formula	case	theory	remark	E_B(C 1s) (E_F = 0, calibrated to one experimental line) [eV]
0.25 ML O(hcp)/Ru(0001)-(2×2)	C atom (in C6H5S; bonded to H and 2 C, and to Ru of the surface; C-C 1.41 to 1.44 Å, C-surface Ru 2.36 Å) of reacted PhSH (split into C6H5S (on O and Ru) and H (on Ru)), at a coverage of 0.99/nm²	r2SCAN ΔSCF on r2SCAN+rVV10 geometries	its lab check passed, but had no case like this; other products may be lower	284.34